InAl3P4 (space group P-43m), Rh on Al's site, an ordered alloy by G0W0 from r2SCAN + r2SCAN relaxation energies (remark: less sure for a partly filled d or f shell; the host's gap may be too narrow; not converged with the cell's size; not checked against measurements) → (-1/0) CTL above the VBM 1.71 eV